the silver copper aluminum sulfide AgCuAl₂S₄ (space group I4̄2m) was studied in Boltzmann equation in r2SCAN, where its relative coherence contribution to the lattice thermal conductivity at 300 K (BTE, r2SCAN) equals 4.46 %, its max/min LTC anisotropy at 300 K (DFT-r2SCAN + BTE) equals 2.09, its lowest directional κL at 300 K (r2SCAN, phonon BTE) equals 1.99 W m-1 K-1, its mean relative phonon linewidth at 300 K (BTE, r2SCAN) equals 3.33 % and its κl,avg (300 K, phonon BTE, r2SCAN) equals 3.44 W m-1 K-1.